According to r2SCAN, FeAlO₄ (I4₁md, No. 109) has a cell volume per atom of 8.9 Å3/atom.

At the CHGNet 0.3.0 (machine-learned potential) level, V₃Nb₃Ge₂Si (P6̄2m, No. 189) (at 10 GPa) shows a cell volume per atom of 14.6 Å3/atom.

At the r2SCAN level, Ba3Mg2Cu2Bi4 (P-3m1) (+2% biaxial strain in the (0001) plane) shows a cell volume per atom of 33.1 Å3/atom.

According to EAM (force field), Au₃Cu₇ (C2/m, No. 12) has a cell volume per atom of 13.2 Å3/atom.